Simulation summary

crystal  symmetry  system  theory  result
InGaAl8As10  Cm, no. 8  -2% equibiaxial strain in (100)  DFT (PBE)  lattice constant a 21.44 Å; lattice constant b 4.012 Å; lattice constant c 11.30 Å; density 4.070 g/cm³; mean distance to the nearest neighbour 2.463 Å; shortest distance from As to its first shell of neighbours 2.446 Å
H2TaNbS6  R3, no. 146  -  PBE+D3(BJ)  lattice constant a 5.774 Å; lattice constant c 16.68 Å; density 4.842 g/cm³; mean distance to the nearest neighbour 1.965 Å